Calculations on inward migration of fluorine at the Al/Sc-terminated (111) surface of Al3Sc (1.1 × 10¹⁴ F atoms/cm², migration from the most favorable site no deeper than 2.15 Å to the most favorable one 2.15–4.3 Å deep) with r²SCAN+rVV10 + harmonic transition-state theory on rescaled rev-vdW-DF2 geometries and vibrations (remark: not checked against measurements) yield a decimal logarithm of the rate constant k in reciprocal seconds at 200 °C of 8.4, a decimal logarithm of the rate constant k in reciprocal seconds at 300 °C of 9.1 and a decimal logarithm of the rate constant k in reciprocal seconds at 400 °C of 9.6. Calculations on inward boron diffusion at Al3Ta(110) (Al-terminated) (B coverage 1.4 × 10¹⁴ cm⁻², on-surface → subsurface (to 2.15 Å depth), lowest-energy site for each) with r²SCAN+rVV10 + harmonic transition-state theory on rescaled rev-vdW-DF2 geometries and vibrations (remark: not checked against measurements; a lower route may have been missed; the saddle leads to a state with a displaced host atom) yield a decimal logarithm of the rate constant k in reciprocal seconds at 200 °C of 7.4, a decimal logarithm of the rate constant k in reciprocal seconds at 300 °C of 8.3 and a decimal logarithm of the rate constant k in reciprocal seconds at 400 °C of 9.0.